Calculated properties

Calculations on Ba2La4FeCo [R3m] (2 + 2 superlattice) with PBEsol yield a density of states within about 0.4 eV of the Fermi level of 1.124 states/eV per atom. Calculations on V5Ru [Cmmm] with PBEsol yield a density of states within about 0.4 eV of the Fermi level of 1.012 states/eV per atom, a shear modulus (Hill average) of 73.18 GPa, a Young's modulus (Hill average) of 198.3 GPa, a Poisson's ratio (Hill average) of 0.355, a longitudinal speed of sound in a polycrystal of 6.522 km/s and a transverse speed of sound in a polycrystal of 3.094 km/s. Calculations on B2 PdAl with TM yield a density of states within about 0.4 eV of the Fermi level of 0.325 states/eV per atom. With HISS, we obtain for LaYCd6 [P4/mmm] (1 + 1 superlattice) a density of states within about 0.4 eV of the Fermi level of 0.285 states/eV per atom. Calculations on SrCaAu2Zn2 [Pmc21] (1 + 1 superlattice) with MGGAC yield a density of states within about 0.4 eV of the Fermi level of 0.538 states/eV per atom. With r2SCAN, we obtain for Nb5V5Cr2 [Pmmm] (1 + 1 superlattice) a density of states within about 0.4 eV of the Fermi level of 1.254 states/eV per atom. With WC, we obtain for LiRuNiGa [F-43m] a density of states within about 0.4 eV of the Fermi level of 0.976 states/eV per atom. With TASK, we obtain for WHfS4 [Cmm2] a density of states within about 0.4 eV of the Fermi level of 0.433 states/eV per atom. With BLYP+SOC, we obtain for Ta2Ti2WRu3 [P4mm] (2 + 2 superlattice) a density of states within about 0.4 eV of the Fermi level of 0.640 states/eV per atom. Calculations on Y2Co3RuGe4 [P-4m2] with AM05 yield a density of states within about 0.4 eV of the Fermi level of 0.645 states/eV per atom, a spin polarisation near the Fermi level of 7.74 % and a largest spin moment on one atom of 0.334 μB. With mBEEF, we obtain for TaFe2Ni2Zn [Imm2] (1 + 1 superlattice) a density of states within about 0.4 eV of the Fermi level of 0.788 states/eV per atom, a spin polarisation near the Fermi level of -31.94 % and a largest spin moment on one atom of 2.323 μB. With WC, we obtain for Pd2AgGa [P4/mmm] a density of states within about 0.4 eV of the Fermi level of 0.297 states/eV per atom.